Simulation summary

1. Si: silicon with 1 As and 3 Si added, in charge state +2, structure eb02e0: PBEsol relative energy (starting structure = 0) 0.50 eV